{"formula": "O vacancy near the SiO2/Si0.75Ge0.25(001) interface, Si0.75Ge0.25 coherently strained to Si", "case": "5.7 Å into the amorphous SiO2 from interface 1, total charge 0, reaction: Si-Si + NH3 → Si-NH2 + H-Si", "xc": "HISS", "remark": "one path at one site in one model; an end point may not be fully relaxed; may include a change elsewhere in the stack; the path dips below its start; not checked against measurements", "ΔE‡ (forward) [eV]": 0.87, "energy change of the reaction (products minus reactants) [eV]": -1.57}